DFT results

- Al-doped 3C-SiC (F-43m) with 3.7% of the Si sites substituted (1.8×10²¹ cm⁻³), neutral dopants on a regular lattice, r2SCAN cell of the dopant-free crystal, SOC off: TASK on r2SCAN geometries (remark: the same calculation in HSE06 missed its lab check) calculated change in the band gap (undoped host with as many holes in jellium) 0.049 eV, optical effective mass (undoped host with as many holes in jellium) 0.682 m_e, unscreened plasma energy (undoped host with as many holes in jellium) 1.90 eV
- the gas-phase dissociation SnCl3(NEt2) → SnCl3 + NEt2: PBE0-D3(BJ)//ωB97X-D3(BJ) (remark: not checked against measurements) bond dissociation energy at 0 K 2.37 eV
- Th at the Σ3 (112)[1-10] symmetric tilt grain boundary in fcc Ir, substituting for Ir 1.4 Å from the boundary plane, one solute atom per 0.72 nm²: DFT-r2SCAN (remark: this method missed its lab check) segregation energy from a substitutional site in bulk Ir (negative if bound) -0.58 eV
- cubic copper in No. 225, pair of substitutional manganese (replacing copper) and interstitial hydrogen atoms, supercell of 108 sites, pair distance 1.93 Å, 4 shared host neighbours, H with 5 neighbouring Cu: RPBE on rescaled r2SCAN geometries (remark: not checked against measurements) binding energy (positive if they attract) 0.044 eV
- Zn-Sn co-doped wurtzite GaN with 12.5% Zn and 12.5% Sn on the cation sites, fully relaxed, single Ga36Zn6Sn6N48 SQS: DFT-PBEsol (remark: the same calculation in r2SCAN+rVV10 missed its lab check; the gap is narrow, which makes responses unsure) optical permittivity perpendicular to c 6.88, optical permittivity along c 7.18
- CH3C adlayer on the Si-terminated Mo3Si (110) facet, 1.35 nm² surface supercell: rev-vdW-DF2 (remark: not checked against measurements) mean formation energy per adsorbate (9.6 per nm², against CH4(g) and H2(g)) 2.27 eV, mean formation energy per adsorbate (10.3 per nm², against CH4(g) and H2(g)) 2.41 eV, mean formation energy per adsorbate (11.8 per nm², against CH4(g) and H2(g)) 2.69 eV
- amorphous SiO2 film surface with an areal OH density of 4.1/nm², reaction O-H* + Hf(NO3)4 → O-Hf(NO3)3* + HNO3, 1.45 nm² surface unit cell: ωB97M-V//r2SCAN+rVV10 (remark: not checked against measurements; one patch of a glass that a learned potential made; the slab has a lower form) reaction energy (from the separated reactants to the adsorbed products) -0.98 eV, reaction energy (from the separated reactants to the separated products) -0.33 eV, reaction energy (from the separated reactants to the separated products, with the surface annealed) -0.50 eV, desorption energy of the gaseous product 0.65 eV
- perovskite cell of 8 SrTiO3 units with 4 of its strontium atoms replaced by calcium, one quasi-random cell, (001) film at +1% biaxial strain, space group Pm: DFT-PBEsol (remark: not checked against measurements; for one orientation of the dopants) mean in-plane stress (positive if tensile) 1.5 GPa
- gaseous MoCl(OEt)⁺, quartet, cation of: chloro(ethoxo)molybdenum: ωB97X-D3(BJ) Mo-Cl distance 2.192 Å, Mo-O distance 1.761 Å, Cl-Mo-O angle 138 degrees
- gas-phase dissociative electron attachment e⁻ + ZnEt(SH) → ZnEt⁻ + SH: PBE0-D3(BJ)//ωB97X-D3(BJ) (remark: not checked against measurements) thermochemical threshold energy at 0 K 2.89 eV
- gaseous Al(O2CH)3, name: tris(formato)aluminium: r2SCAN-D4//ωB97X-D3(BJ) (remark: not checked against measurements) adiabatic ionization energy (the cation is rearranged) 10.17 eV
- SiCl2 on Si-terminated TiSi(210) (b < c < a setting): r2SCAN+rVV10//rev-vdW-DF2 (remark: the same calculation in rev-vdW-DF2 missed its lab check on binding energies) harmonic free energy of adsorption at 10 Pa (200 °C) -1.31 eV, harmonic free energy of adsorption at 10 Pa (300 °C) -1.05 eV, harmonic free energy of adsorption at 10 Pa (400 °C) -0.79 eV
- the reaction CH2NH2* → CH2* + NH2* on N/Ti-terminated TiN(100): rev-vdW-DF2 (remark: not checked against measurements) reaction energy (each species adsorbed separately) 0.72 eV
- Se-substitutional Br in freestanding ML 1T-HfSe2: r2SCAN+rVV10 (remark: a shallow level, mostly set by the cell's size; depends on the cell's size; such values missed their lab check) transition level above valence band (+1/0) 0.76 eV, transition level below conduction band (+1/0) 0.20 eV, transition level relative to the vacuum level (+1/0) -5.14 eV
- gas-phase dissociative electron attachment e⁻ + InMeF → InF⁻ + CH3: B2GP-PLYP-D3(BJ)//ωB97X-D3(BJ) (remark: not checked against measurements) thermochemical threshold energy at 0 K 0.24 eV
- V_O with added H near the a-SiO2/a-InGaZnO4 interface (model 2), 0.5 Å into the a-InGaZnO4 from interface 1: DFT-r2SCAN (remark: one site in one model; includes a wider rearrangement of the stack; a lower structure may be missing; the passivant doesn't stay bonded at the defect; not checked against measurements) binding energy (positive if bound) relative to interstitial H 5.0 Å into the amorphous SiO2 (Fermi level at the VBM of amorphous InGaZnO4) 0.68 eV, binding energy (positive if bound) relative to interstitial H 5.0 Å into the amorphous SiO2 (Fermi level at the CBM of amorphous InGaZnO4) 0.68 eV